Simulation summary

crystal & space group & case & functional & remark & result \\
\hline
the aqueous reaction H2O2 + SiH2(GeH3)2 → H2O + SiH2(GeH3)(OGeH3) & - & undissociated molecules at 1 mol/L in pure water, no explicit solvent & PBE0-D3(BJ)/SMD//B3LYP-D4 & checked against only a few measurements & reaction free energy at 25 °C -396.6 kJ/mol \\
an antiparallel bilayer of HfSe2 in AbC CbA stacking & - & under a vertical pressure of 4 GPa, sites lettered from the bottom, anions in capitals & HSE06-D3(BJ) on r²SCAN+rVV10 geometries & not checked against measurements; sensitive to the layer spacing, which this method didn't relax & enthalpy relative to the AbC AcB stacking configuration 261.79 meV per unit cell \\
gaseous CoOI & - & name: iodooxocobalt & ωB97M-V//ωB97X-D3(BJ) & - & anion relaxation energy (E$_{relaxed}$ − E$_{neutral}$ geometry) -0.06 eV \\
Si2N2O & Cmc21 & N on O's site next to a vacancy of O, charge 0, spin 1/2, about Cs symmetry, nucleus: Si with 3 N at 1.75 to 1.77 Å, 3.02 Å from the atom with the most spin, mean of 2 alike & PBEsol on HSE06 geometries & - & spin-up minus spin-down electron count in the atom's Voronoi cell -0.001 electrons \\
gas-phase protolysis RhCp(CO)2 + HCOOH → Rh(HCOO)(CO)2 + CpH & - & - & ωB97M-V//ωB97X-D3(BJ) & - & Eckart transmission coefficient for the highest-energy transition state at 100 °C 4.6; Eckart transmission coefficient for the highest-energy transition state at 200 °C 2.5; Eckart transmission coefficient for the highest-energy transition state at 300 °C 1.9; Eckart transmission coefficient for the highest-energy transition state at 400 °C 1.6 \\
amorphous indium-zinc oxide (5:1 In:Zn) & - & In atom (bonded to 5 O at 2.03 to 2.29 Å), defect-free, melt-quenched sample 2 & r²SCAN with semicore states & such values missed their lab check, which had only other elements; a learned potential made the glass & ¹¹⁵In nuclear quadrupole coupling constant (C_Q) 304 MHz \\
the fifth transition state in the aqueous cleavage of the Ge-N bond of Ge(OH)3-NH2 (a cluster model of the oxidised surface of a nitride of Ge) by H2O2 (keeping its O-O bond) & - & 3 further explicit waters, etchant at 1 mol/L, associative path; at this point: Ge-N breaks & B3LYP-D4/C-PCM & - & Ge(central)–N(leaving) bond length 2.956 Å; abs(ν$_{imag}$) 140 cm-1 \\
loss of F⁻ from MoF$_5$(NH$_2$) on gas-phase electron attachment to leave neutral MoF$_4$(NH$_2$) & - & - & B2GP-PLYP-D3(BJ)//ωB97X-D3(BJ) & not checked against measurements & thermochemical threshold E$_{th}$(0 K) -0.07 eV \\
zircon-type HfSiO$_4$ & - & vacancy on the Hf sublattice (VHf), charge -1, spin 1/2, about C1 symmetry, nucleus: O with 1 Si at 1.63 Å and 2 Hf at 2.11 to 2.33 Å, 2.74 Å from the atom with the most spin & PBEsol on HSE06 geometries & this charge is never the stable one & ¹⁷O isotropic hyperfine coupling constant -4.50 MHz; b(¹⁷O) in A∥ = a + 2b -7.91 MHz; ¹⁷O quadrupolar coupling constant C$_Q$ 2.56 MHz; spin-up minus spin-down electron count in the atom's Voronoi cell 0.048 electrons \\
the reaction Ta(CH3)3* → Ta(CH3)2* + CH3* on Si-terminated TaSi2(10-12) & - & - & RPBE//rev-vdW-DF2 & this method puts whole depositions too far uphill; the surface itself rearranges & reaction energy with each species adsorbed separately -0.62 eV \\
Hf$_{0.5}$Zr$_{0.5}$O$_2$ (Pca2₁) doped with Si at 6.25% of the cation sublattice & - & (001) film with ε$_{xx}$ = ε$_{yy}$ = -2% in the film plane, one Hf$_{15}$Zr$_{15}$Si$_2$O$_{64}$ SQS supercell, homogeneous reversal, former spacer layers carrying the polarization afterwards and former polar layers acting as spacers & r²SCAN+rVV10 & not checked against measurements & ferroelectric switching barrier 26.5 meV per formula unit; E$_{reversed}$ − E$_{initial}$ (dopants fixed in place) -9.1 meV per formula unit; P$_{sp}$ (half the switching charge along c) 48.1 μC/cm² \\
Cu (111), bare & - & RuO4 adsorbed on a full inhibitor layer of trichloro(propyl)silane (bound by Si(nPr)Cl3 → SiC3H7Cl2* + Cl*; 2.0 per nm²), less one molecule per cell,, cell footprint 1.48 nm² & transition-state theory on r²SCAN+rVV10 & not checked against measurements; with estimated vibrations & Arrhenius parameter E$_a$ of molecular desorption at 250 °C 3.62 eV; log10 of the prefactor of molecular desorption in s⁻¹ at 250 °C 17.0; lg(k$_{des}$/s⁻¹), molecular desorption, T = 150 °C -26.1; lg(k$_{des}$/s⁻¹), molecular desorption, T = 250 °C -17.8; lg(k$_{des}$/s⁻¹), molecular desorption, T = 350 °C -12.2 \\
interstitial N at the coincidence interface of RuAl(110) with Ti(0001) & - & one solute atom per 1.26 nm², matched at 10:18 surface cells, rotated by 5.3°, Ti strained by -2.2% and -4.2% & DFT-r2SCAN & not checked against measurements; an idealized interface, with no sites tried inside the Ti; the conductor would break within itself first & free-surface segregation energy from an interstitial site in bulk RuAl (negative if bound) (solute on the Ti fracture surface) -3.31 eV \\
Br-modified H-Si(111) (originally one H on each top Si, 5.2 Br/nm² in place of H) & - & recoil ejection of Br from the surface, PKA: outermost Br with 1 Br–Si bond to the surface, direction: outward normal, cell: 1.15 nm², temperature: 0 K & r²SCAN molecular dynamics & not checked against measurements & est. post-escape outward K.E. of Br (recoil energy 4.904 eV) 0.26 eV; est. post-escape outward K.E. of Br (recoil energy 5.264 eV) 0.66 eV \\
amorphous Al$_2$O$_3$ bearing 7.2 OH groups per square nanometer & - & Cl atom (bonded to In; Cl-In 2.36 Å) of intact adsorbed InCl3, at a coverage of 0.90/nm² & r²SCAN ΔSCF on r²SCAN+rVV10 geometries & its lab check passed, but had no case like this; one small patch, and a learned potential made the glass; the surface is metastable, as it has a lower form; a bond of the surface opens & Cl 2p3/2 core-electron binding energy (CEBE) from the adsorbate-free substrate's vacuum level on a scale anchored to one measured line 202.96 eV \\
bixbyite In2O3 & Ia-3 & Be on In's site, on the In site with 6 O neighbours at a mean 2.19 Å, net spin 1 μB at charge 0 and 0 μB at charge -1 & DFT-r2SCAN & the same atoms are lower as another defect & total mass-weighted distortion ΔQ (0/-1) 2.40 amu^½ Å; largest atomic displacement between the 0 and -1 charge states 0.14 Å \\
bare (110)-oriented tungsten surface & - & ordered monolayer of the phosphonic acid C6H7O3P (R-PO(OH)2 → RPO3H* + ½ H2, R = phenyl), areal density 4.04 nm⁻², 2-molecule supercell & rev-vdW-DF2 & this kind of calculation missed its lab check & monolayer thickness d between the uppermost atoms of the uncoated substrate and of the molecules, neglecting H 7.3 Å \\
monolayer MoS2 on a polar monolayer of CuInP2S6 & - & 2×2 on 1×1 cells, the polar layer strained to fit, the polar layer's dipole away from MoS2, which lies on its side without the Cu & rev-vdW-DF2 & not checked against measurements & energy of the valence band top measured from the vacuum level above -6.168 eV; CBM vs. vacuum (top surface) -5.308 eV \\
F loss from RuO$_2$F⁺ to give RuO$_2$⁺ in the gas phase & - & - & ωB97M-V//ωB97X-D3(BJ) & not checked against measurements; the double hybrid and the other functionals disagree; a ground state's spin is unsure & dissociation energy (T = 0 K) 2.96 eV \\
solid-state Ru(C$_5$H$_5$)$_2$ & - & Pnma molecular crystal, 4 f.u. per primitive cell & rev-vdW-DF2 & - & density 1.970 g/cm^3; shortest lattice parameter 6.962 Å; intermediate unit cell dimension 8.770 Å; longest cell axis length 12.770 Å; lowest non-acoustic phonon frequency at the Gamma point 25 cm-1 \\
antipolar orthorhombic (Pbca) ZrO2 with Sc on 6.25% of the cation sites and compensating vacancies on 1.56% of the O sites & - & clamped to the polar phase's (001) plane at 0% biaxial strain, in its own lowest orientation, one quasi-random Zr30Sc2O63 cell & DFT-r2SCAN & not checked against measurements & pseudocubic short-axis length 5.053 Å; intermediate pseudocubic lattice parameter 5.071 Å; longest pseudocubic lattice constant 5.276 Å \\
hexagonal VB$_2$ & - & - & LAK & not checked against measurements & ρ₀λ product along a (constant mean free path approximation) 7.86 ×10⁻¹⁶ Ω m²; resistivity–mean free path product for transport along c, constant-λ approximation 6.12 ×10⁻¹⁶ Ω m²; ρλ averaged over directions at constant λ 7.18 ×10⁻¹⁶ Ω m² \\
the reaction Ti(NH)I* → TiI* + NH* on N/Ti-terminated TiN(100) & - & - & optB88-vdW//rev-vdW-DF2 & this method puts whole depositions too far uphill & reaction energy with each species adsorbed separately 2.35 eV \\
amorphous WO3 with 4.1 OH per nm² (a model of tungsten's native oxide) & - & reaction O-H* + HfI4 → O-HfI3* + HI, 1.46 nm² cell, gas at 10 Pa & transition-state theory on r²SCAN+rVV10 & this method missed its lab check on sticking probabilities; one patch of a glass that a learned potential made & log10 of the site-normalized net reaction rate in s⁻¹ at 150 °C, with competing channels neglected 4.0; log10 of the site-normalized net reaction rate in s⁻¹ at 250 °C, with competing channels neglected 3.9; log10 of the site-normalized net reaction rate in s⁻¹ at 350 °C, with competing channels neglected 3.5; log10 of the site-normalized net reaction rate in s⁻¹ at 450 °C, with competing channels neglected 3.0 \\
gas-phase dissociative electron attachment e⁻ + SnMe(NH2) → Sn(NH2) + CH3⁻ & - & - & r²SCAN-D4//ωB97X-D3(BJ) & not checked against measurements & thermochemical threshold E$_{th}$(0 K) 2.39 eV \\
an isolated pair of neutral Ge and Ag atoms & - & lowest electronic state found, spin-unrestricted & scalar-relativistic r²SCAN & - & number of unpaired electrons (n$_α$ − n$_β$) at r = 1.3 Å 3; number of unpaired electrons (n$_α$ − n$_β$) at r = 1.4 Å 3; number of unpaired electrons (n$_α$ − n$_β$) at r = 1.5 Å 3; number of unpaired electrons (n$_α$ − n$_β$) at r = 1.6 Å 1; number of unpaired electrons (n$_α$ − n$_β$) at r = 1.8 Å 1; number of unpaired electrons (n$_α$ − n$_β$) at r = 2 Å 1 \\
amorphous InGaZnO4 & - & Zn atom (neighbours O at 1.94, 1.94, 2.12, 2.16 and 2.49 Å; nearest metal Zn at 2.89 Å; 4.74 Å from the defect) at an O vacancy (charge +1; the missing O was bonded to 1 In, 1 Ga and 2 Zn; nearest metals Ga at 1.9 Å, Zn at 2.2 Å, Zn at 2.3 Å, In at 2.5 Å and Zn at 3.3 Å) & HSE06 on r²SCAN geometries & not checked against measurements; a learned potential made the glass; it may ionize in a larger cell; the isotropic part lacks core polarization; this form is never the stable one in HSE06 & isotropic ⁶⁷Zn hyperfine coupling constant 25.3 MHz; smallest-magnitude principal component of the zinc-67 hyperfine interaction 24.5 MHz; ⁶⁷Zn hyperfine tensor eigenvalue of second-largest magnitude 24.9 MHz; largest-magnitude principal value of the ⁶⁷Zn hyperfine tensor 26.7 MHz \\
Ir(CH$_2$CHCH$_2$)(CO)$_3$* → Ir(CH$_2$CHCH$_2$)(CO)$_2$* + CO* on Al/Ir-terminated IrAl(110) & - & - & r²SCAN+rVV10//rev-vdW-DF2 & this method puts whole depositions too far uphill & reaction energy with each species adsorbed separately -1.01 eV \\
orthorhombic titanium silicide TiSi & Pnma, orthorhombic & migration of the F interstitial, parallel to [010], where diffusion is fastest, HF and H$_2$ partial pressures of 1 bar each, dilute-solution approximation, ignoring compound formation & PBEsol + harmonic transition-state theory on rescaled r²SCAN geometries and vibrations & not checked against measurements & common logarithm of the permeability coefficient in atoms per metre per second at 100 °C -25.4; common logarithm of the permeability coefficient in atoms per metre per second at 400 °C -6.3; common logarithm of the permeability coefficient in atoms per metre per second at 800 °C 2.6 \\
gas-phase reaction BiCl2(OiPr) → BiCl2 + OiPr & - & - & ωB97M(2)//PBE0-D3(BJ) & not checked against measurements & bond dissociation enthalpy (BDE) at 298 K 272.2 kJ/mol \\
3C-SiC & - & B substitutional on Si (BSi), 3C polytype, charge 0, spin 1/2, about C3v symmetry, nucleus: B with 3 C at 1.65 to 1.66 Å, part of the defect, 2.42 Å from the atom with the most spin & r²SCAN on HSE06 geometries & - & C$_Q$(¹¹B) 3.73 MHz; spin-up minus spin-down electron count in the atom's Voronoi cell 0.019 electrons \\
amorphous HfO$_2$ surface bearing 6.7 OH groups per nm² & - & reaction C5H9O2* + H* → tBuCOOH at a full inhibitor layer of pivalic acid (bound by tBuCOOH + OH* → C5H9O2* + H2O; 3.3 per nm²), cell footprint 1.19 nm² & ωB97M-V//r²SCAN+rVV10 & r2SCAN+rVV10 missed its lab check on layers' densities and losses; one patch of a glass that a learned potential made & ΔE$_{rxn}$ (separated products) 2.68 eV \\